Calculated properties

CdZnPbSe4 (I-4)
functional: PBEsol
remark: doubtful: the gap is so narrow that the bands may be inverted
hole conductivity effective mass (directional harmonic mean): 0.132 m_e